First-principles data

Compound; Space group; Method; Result
ZrSHCl; R3m; HSE06+D3(BJ); calculated energy gap 3.02 eV
BeHgS2; I-42d; DFT (PBEsol); volume 18.7 A^3/atom